crystal, symmetry, case, functional, result
BDyNi4, P6/mmm, -, r²SCAN, enthalpy of formation -0.49 eV per atom
Ni2MnAl, Fm-3m, -, r²SCAN, ρ 6.91 g/cc; decomposition energy (negative if stable) -14 meV atom⁻¹; cohesive energy of the solid 4.53 eV per atom; D(EF) 0.77 per eV per atom
AsMn2P, R3m, -, r²SCAN, enthalpy of formation -0.19 eV per atom
Be3Co2S5, I-4m2, -, r²SCAN, ρ 3.21 g/cc; decomposition energy (negative if stable) 26 meV atom⁻¹; cohesive energy of the solid 4.47 eV per atom
CsFe2PTe, I4mm, -, r²SCAN, ρ 5.21 g/cc; cohesive energy of the solid 3.61 eV per atom
cubic perovskite Cl3MnTl, Pm-3m, -, r2SCAN+U, in-plane strain for the best simple symmetry-conserving match to the nickel (001) substrate 2.2 %
La2Co15Br2, P-3, transition: Curie, "PBE force theorem, Monte Carlo", Curie temperature TC from force-theorem exchange parameters 1050 K
HoSF, P4/nmm, -, r²SCAN, enthalpy of formation -3.36 eV per atom
NaMn2GaO4, Pc, -, r²SCAN, ρ 4.24 g/cc; decomposition energy (negative if stable) 28 meV atom⁻¹; cohesive energy of the solid 4.67 eV per atom
CoO2Sr, P4/nmm, -, r²SCAN, enthalpy of formation -1.83 eV per atom
Co5Si2, R-3m, -, r²SCAN, volume 10.6 Å^3/atom
Cr2O, C222, -, r²SCAN, minimum matching area on Fe(001) within 2% lattice mismatch 147 Å²; epitaxial strain on Fe(001) (best simple match) 10.5 %